Calculations on half-Heusler BiNiEr [F-43m, No. 216] with DFT-r2SCAN yield an atomic volume of 21.9 Å^3/atom.